DFT results

cadmium tin oxide (CdSn3O4) (Amm2) was studied in r²SCAN+D3(BJ), where its lattice constant a equals 3.871 Å, its lattice constant b equals 7.468 Å, its lattice constant c equals 9.313 Å, its density equals 6.570 g/cm³, its mean distance to the nearest neighbour equals 2.164 Å and its shortest distance from Cd to its first shell of neighbours equals 2.246 Å.
ordered AlP0.2Sb0.8 (I-4) (-1.2% biaxial strain in the (001) plane) was studied in DFT-r2SCAN (remark: without LO-TO splitting), where its top optical phonon equals 399 cm⁻¹.
Within DFT-PBEsol, ordered Sc0.25In0.25Al0.5N (C2/m) (at 2 GPa) (remark: without LO-TO splitting) is found to have a top optical phonon of 659 cm⁻¹.
Measurements on unstrained CdSnO3 (perovskite) find a band gap of 3.0 eV. cadmium tin oxide (CdSnO3) (P2_1/m) (-2.25% uniaxial strain along [010], other dimensions held) was studied in HSE12, where its theoretical band gap equals 2.97 eV.